Calculated properties

Calculations on gaseous BMe(OEt)⁻ (singlet, anion of: ethoxo(methyl)boron) with ωB97X-D3(BJ) yield a B Hirshfeld charge of -0.37 e, a Hirshfeld charge of the methyl ligand of -0.29 e and a Hirshfeld charge on the ethoxy ligand of -0.34 e.

With RPBE ΔSCF on r2SCAN+rVV10 geometries, we obtain for a C atom (bonded to 3 F and C) of intact adsorbed CF3COOH on bare C54-phase TiSi2(001) (coverage 0.64 per nm²) (remark: not checked against measurements; the thin slab distorts; the surface is metastable, as it has a lower form) a work-function-corrected C 1s BE shift (adsorbate-free surface Φ added) relative to C bonded to 3 F and C in gas-phase CF3COOH of -2.88 eV.

Calculations on a Zn atom (bonded to 4 O at 1.92 to 2.01 Å) in amorphous oxide of In and Zn in the atomic ratio 1:5 (defect-free, quenched sample 2) with r²SCAN (remark: such values missed their lab check; a learned potential made the glass) yield an electric quadrupole interaction constant C_Q(⁶⁷Zn) of -9.4 MHz and an asymmetry ηQ of the quadrupole coupling tensor of 0.46.

With HSE06-D3(BJ)//r2SCAN+rVV10, we obtain for the reaction O-H* + SiH2I2 → O-SiHI2* + H2 (first ligand exchange) on α-cristobalite SiO2(101) with a single-silanol surface concentration of 4.9 × 10¹⁴ cm⁻² (1.63 nm² cell) an E_LUMO of the reacted slab vs. vacuum (any gas-phase product removed) of -1.95 eV.